DFT results

r2SCAN-D4/SMD//B3LYP-D4 predicts that the aqueous cleavage of the Zr-O bond of Zr(OH)3-OZr(OH)3 (a cluster model of ZrO2) by oxalic acid (3 further explicit waters, etchant at 1 mol/L, a second alternative to the lowest path found, a path on which the metal first binds the new group) (remark: this method missed its lab check; the vibrations don't confirm a saddle; the metal has fewer neighbors than in many solids, so may react far more easily than its film; the metal may hold too few waters; ωB97M-V's barriers on metals are below measured ones; forms with a further bridge, which can be much lower, were left out) has a Gibbs free energy barrier at 25 °C (largest rise from the reactants or any preceding minimum) of 48.8 kJ/mol.
r2SCAN-D4/SMD//B3LYP-D4 gives the aqueous cleavage of the Si-N bond of SiCl(OH)2-NHSiH3 (a cluster model of nitride with leftover Cl) by water (helped by NH3) (3 added explicit waters, c(etchant) = 1 mol/L, along the associative path) (remark: this method missed its lab check; ωB97M-V's Si-N barriers are far below those from measured etch rates) a Gibbs free energy barrier at 25 °C (largest rise from the reactants or any preceding minimum) of 45.8 kJ/mol and a base-10 logarithm of the per-bond Eyring rate in s⁻¹ at 25 °C and an etchant concentration of 1 mol L⁻¹ of 4.8.